Calculated properties

gaseous Ge(allyl)Cl3 (name: (allyl)trichlorogermane) was studied in ωB97M-V without VV10//ωB97X-D3(BJ), where its total dipole moment equals 2.64 D.
Within r2SCAN molecular dynamics, the recoil ejection of CuCl from the surface of copper (110) (clean starting surface, added chlorine coverage 1.4 nm⁻²) (kick along the outward normal to the group CuCl as a whole with ligands that it shared with its neighbours, which has 7 Cu-Cu and 1 Cl-Cu bonds to the surface and whose Cu lies 1.83 Å below the highest atom, 0.72 nm² cell at 0 K, one trajectory after a recoil of 4.452 eV) is found to have a force pulling the CuCl fragment back toward the surface at 273.79 fs of 0.35 eV/Å.
the gas-phase reaction CH3C(O)NCH2 → CH2CO + CH2NH was studied in ωB97M-V//PBE0-D3(BJ) (remark: not checked against measurements), where its ΔrH(298 K) equals 117.0 kJ mol⁻¹.
Within transition-state theory on r2SCAN+rVV10, the reaction Hf(NMe2)4 → C8H23HfN4* + H* (by C-H scission; Hf(NMe2)4 = tetrakis(dimethylamido)hafnium) at a full inhibitor layer of ethanethiol (bound by EtSH → C2H5S* + ½ H2; 6.3 per nm²), less one molecule per cell, on clean Ru(0001) (1.57 nm² cell, gas at 10 Pa) (remark: not checked against measurements; a product has no bond to the surface, and might desorb; with estimated vibrations) is found to have a log10 of the back-reaction rate constant in s⁻¹ at 250 °C of 7.2.
Within HSE06 at r2SCAN's lattice, a defect pair of substitutional C on the O site and substitutional Sr on the Hf site (C_O–Sr_Hf) in ordered Hf0.5Zr0.5O2 [Pc] (polar orthorhombic phase, Hf and Zr in alternate (001) planes, charge +4, at a 3-fold site of O, C1 symmetry, local vibrational mode: the 3rd highest of 5, mostly of atoms other than the defect's C) (remark: its lab check passed, but had no case like this; the structure changed as it relaxed) is found to have a harmonic frequency ω of 1144 1/cm.
W4/Ag(111) (lowest form found, unreacted with the surface) was studied in r2SCAN+rVV10 (remark: this method missed its lab check; rests on an intact structure that is metastable against reacting with the surface), where its energy required to detach a single atom from the cluster onto the bare surface as an isolated adatom equals 3.36 eV.
Within transition-state theory on HSE06-D3(BJ)//r2SCAN+rVV10, the reaction Ru(dmbd)(CO)2* + H2 → Ru(dmbd)(CO)(H2)* + CO (with the co-reactant's H-H bond parted) on amorphous Si3N4 with 4.3 NH2 and 4.3 NH per nm², carrying the product of Ru(dmbd)(CO)3 → Ru(dmbd)(CO)2* + CO (1.16 nm² cell, gas at 10 Pa) (remark: not checked against measurements; its edge-sharing tetrahedra may be unusually reactive; one patch of a glass that a learned potential made; the ligand could probably leave far faster unaided; the slab has a lower form; with estimated vibrations) is found to have a log10 of the site-normalised net rate (s⁻¹) at 150 °C, parallel reactions not considered of -22.0, a log10 of the site-normalised net rate (s⁻¹) at 250 °C, parallel reactions not considered of -17.3, a log10 of the site-normalised net rate (s⁻¹) at 350 °C, parallel reactions not considered of -14.1 and a log10 of the site-normalised net rate (s⁻¹) at 450 °C, parallel reactions not considered of -11.8.
Substitutional Te on the O site (Te_O) in beta-gallia (on the O site with 3 Ga neighbours at a mean 1.91 Å, net spin 1 μB at charge +5 and 0 μB at charge +4) was studied in DFT-HSE06 (remark: it has rearranged away from the named sites; one charge is never the lowest (negative U); the same atoms are lower as another defect; an unsure charge correction; such values missed their lab check), where its emission linewidth at 0 K for electron capture by the +5 charge state equals 0.50 eV.
Within r2SCAN + Boltzmann transport with a constant mean free path, Pt5CdP [P4/mmm] (r2SCAN structure) (remark: not checked against measurements) is found to have an orbital MR (B ⊥ I, Bλ = 100 T nm, three-axis average) of 1.5 %, an orbital MR (B ⊥ I, Bλ = 1000 T nm, three-axis average) of 34 %, an orbital Δρ/ρ (B ∥ I, three-axis average, Bℓ = 100 T nm) of 0.47 % and an orbital Δρ/ρ (B ∥ I, three-axis average, Bℓ = 1000 T nm) of 13 %.
the reaction CHNH2* → CNH2* + H* on Mo(321) was studied in harmonic transition-state theory on RPBE//rev-vdW-DF2, where its base-10 logarithm of the forward reaction rate constant in s⁻¹ at 200 °C equals 7.7, its base-10 logarithm of the forward reaction rate constant in s⁻¹ at 300 °C equals 8.6, its base-10 logarithm of the forward reaction rate constant in s⁻¹ at 400 °C equals 9.3 and its log10(k_rev/s⁻¹) at 300 °C, per site at unit coverages equals 2.8.
Within DD-RSH-CAM, substitutional Co on the Si site (Co_Si) in sinoite (disilicon dinitride oxide) (remark: a charge may not be stable; the carriers may be the host's own; this method missed its lab check) is found to have a highest thermodynamically stable charge state of 3 e and a q_min (lowest stable charge state) of -4 e.
Within HSE06 on r2SCAN geometries, an O atom (bonded to 3 Ga; 3.99 Å from the defect) at interstitial H (charge -1; as H on metal; nearest metals Ga at 1.7 Å, Ga at 1.8 Å, Ga at 3.2 Å, Ga at 3.3 Å and Ga at 3.6 Å) in amorphous Ga-Zn oxide (Ga:Zn = 2:1) (remark: such values missed their lab check; a learned potential made the glass; usually not the lowest form at this charge; includes a lasting rearrangement of the glass) is found to have a ¹⁷O quadrupole coupling C_Q (eQV_zz/h) of 4.43 MHz.
The reaction O-H* + Hf(MeCp)2Me(OMe) → O-Hf(MeCp)2Me* + MeOH (Hf(MeCp)2Me(OMe) = methoxo(methyl)bis(methylcyclopentadienyl)hafnium) at a full inhibitor layer of butylphosphonic acid (bound by BuPO3H2 + OH* → PC4H10O3* + H2O; 3.4 per nm²) on amorphous SiO2 surface with an OH density of 4.1 nm⁻² (1.45 nm² cell) was studied in r2SCAN+rVV10 (remark: not checked against measurements; one patch of a glass that a learned potential made; the separated products may be too high; the slab has a lower form), where its energy of the separated products relative to the separated reactants equals 2.30 eV.
An ordered monolayer of the aminosilane C12H29NSi (O-H* + R-SiMe2(NMe2) → O-SiMe2R* + HNMe2, R = octyl) on hydroxylated α-Al2O3(0001) (15.3 bridging OH/nm²) was studied in BEEF-vdW on rev-vdW-DF2 geometries (remark: not checked against measurements; a small difference, which magnifies errors), where its differential reaction energy per molecule from 2.04 to 2.56 molecules/nm² (negative = favorable) equals -0.2 eV and its differential reaction energy per molecule from 2.56 to 3.41 molecules/nm² (negative = favorable) equals 3.8 eV.
Within HSE06 on r2SCAN geometries, a Ga atom (bonded to 4 O at 1.82 to 1.89 Å) in low-density a-InGaZnO4 (ρ = 5.24 g/cm³) (defect-free, quenched sample 1) (remark: such values missed their lab check; a learned potential made the glass) is found to have a C_Q(⁷¹Ga) of 16.9 MHz.
Within ωB97M-V//ωB97X-D3(BJ), the gas-phase ion-pair formation e⁻ + HfCpH → HfCp⁺ + H⁻ + e⁻ (remark: not checked against measurements; a ground state's spin is unsure; spin-contaminated; a structure keeps a stray imaginary mode) is found to have a 0 K thermochemical threshold energy of 8.31 eV.
gaseous Zn(NH2) (name: amidozinc) was studied in ωB97X-D3(BJ), where its Hirshfeld charge on Zn equals 0.27 e, its Hirshfeld charge on the NH2 ligand equals -0.27 e, its Hirshfeld spin population on the Zn atom equals 0.83 and its sum of Hirshfeld atomic spin populations over the amido ligand equals 0.17.
Within binary-encounter-Bethe (BEB) theory on Hartree-Fock orbitals with an ωB97M-V threshold, gaseous MoCp(OMe) (name: (cyclopentadienyl)(methoxo)molybdenum) (remark: not checked against measurements; Hartree-Fock's electronic state may differ from DFT's) is found to have a σ_max (total electron-impact ionization) of 20.8 Å² and an electron energy at which the ionization cross section peaks of 74 eV.
Within LAK + defect scattering theory, the W vacancy (V_W) in Al5 W1 [P6_322] (remark: not checked against measurements; only the initial slope, as a whole at.% may add far less) is found to have an average residual resistivity per at.% over crystal directions, dilute limit of 103 μΩ cm per at.%.
Within LAK on r2SCAN geometries, an O atom (bonded to 2 Ga; 3.73 Å from the defect) at an O vacancy holding one H (charge +1; as H on metal; the missing O was bonded to 2 In, 1 Ga and 1 Zn; nearest metals Ga at 1.9 Å, Zn at 2.5 Å, In at 2.7 Å, In at 3.1 Å and In at 3.6 Å) in amorphous In-Ga-Zn oxide (In:Ga:Zn = 3:2:1) (remark: such values missed their lab check; a learned potential made the glass) is found to have a ¹⁷O quadrupole coupling C_Q (eQV_zz/h) of 5.20 MHz.
Within scalar-relativistic r2SCAN, the Al + Y system (two neutral atoms in free space) (lowest electronic state found, the interaction energy over the bare nuclei's repulsion) (remark: not checked against measurements) is found to have a ratio of the interatomic potential to the unscreened nuclear Coulomb repulsion at 0.2 Å of 0.261, a ratio of the interatomic potential to the unscreened nuclear Coulomb repulsion at 0.25 Å of 0.202, a ratio of the interatomic potential to the unscreened nuclear Coulomb repulsion at 0.3 Å of 0.158, a ratio of the interatomic potential to the unscreened nuclear Coulomb repulsion at 0.35 Å of 0.126, a ratio of the interatomic potential to the unscreened nuclear Coulomb repulsion at 0.4 Å of 0.103 and a ratio of the interatomic potential to the unscreened nuclear Coulomb repulsion at 0.45 Å of 0.0861.
Within r2SCAN + Boltzmann transport with a constant mean free path, Mg1 Y1 Zn1 [P-62m] (r2SCAN structure) (remark: this method missed its lab check; so anisotropic that a polycrystal's value can lie far from the mean) is found to have a normal Hall coefficient at 295 K (low field along a, negative for n-type conduction) of 0.766 ×10⁻¹⁰ m³/C, an initial slope dρ_H/dB of the ordinary Hall resistivity at 295 K for B ∥ c (negative if electron-like) of 11.3 ×10⁻¹⁰ m³/C and an ordinary RH at 295 K (low-field limit, directional average, negative if electron-like) of 4.29 ×10⁻¹⁰ m³/C.
Within PBEsol on r2SCAN geometries, Rh dissolved interstitially in a-SiCN:H with 39% H (charge +1, Fermi level at mid-gap, mean over cells' lowest sites) (remark: not checked against measurements; the glass is a bond-switching model; the glass settled further in some cells) is found to have a formation energy in the Rh-rich limit (bulk Rh reference) of 1.88 eV and a solution energy with a gas-phase Rh atom as reference of -4.79 eV.
Within ωB97M-V without VV10//ωB97X-D3(BJ), gaseous MoO2(OH)2 (name: dihydroxodioxomolybdenum) is found to have a total dipole moment of 2.39 D.